Hg₇Zn₈MnSe₈S₈ in #160 was studied in r2SCAN+rVV10, where its shear modulus equals 20 GPa and its Young's modulus equals 54 GPa.

YBiTe in #129 was studied in r²SCAN, where its shear modulus equals 33 GPa and its Young's modulus equals 83 GPa.

MgAl₃ in #194 was studied in r²SCAN, where its shear modulus equals 24 GPa and its Young's modulus equals 64 GPa.

Within r2SCAN+rVV10, As2Te3 in P21/c is found to have a shear modulus of 13 GPa and a Young's modulus of 31 GPa.

Within r²SCAN, CsTa26S4 in P4/mmm is found to have a shear modulus of 42 GPa and a Young's modulus of 111 GPa.

Within r²SCAN, Ba₂Sc₈Mg₃Ir₅ in #139 is found to have a shear modulus of 16 GPa and a Young's modulus of 39 GPa.

ScAl₃₁N₃₂ in #215 was studied in r²SCAN, where its shear modulus equals 126 GPa and its Young's modulus equals 313 GPa.

Within r²SCAN, CaY₃CuAu₃Si₄ in #63 is found to have a shear modulus of 44 GPa and a Young's modulus of 115 GPa.

Within r2SCAN+rVV10, GdAs₂₃Te₁₂Se₂₄ in #8 is found to have a shear modulus of 17 GPa and a Young's modulus of 43 GPa.

ScSbO₃ in #62 was studied in r²SCAN, where its shear modulus equals 71 GPa and its Young's modulus equals 182 GPa.

Within r²SCAN, BeTiN2 in Pnma is found to have a shear modulus of 114 GPa and a Young's modulus of 288 GPa.

Within r²SCAN, TaAsO₄ in #33 is found to have a shear modulus of 61 GPa and a Young's modulus of 143 GPa.